Calculated properties

formula & space group & system & theory & remark & metastable (+/0) donor level above the valence band [eV] & metastable donor ionization energy (+/0) [eV] & metastable acceptor ionization energy (0/-) [eV] & metastable (0/-) acceptor level below the conduction band [eV] \\
\hline
monoclinic HfO2 & P21/c & sulfur-on-oxygen substitution complexed with a scandium-on-hafnium substitution & DFT-HSE06 & a level of S_O–Sc_Hf may be missing & 2.89 & 2.79 & 1.82 & 3.87 \\